DFT results

## (010)-oriented C3MoTaTi surface (space group #12), 4.6 Å film
MS-PBEl results
work function: 3.75 eV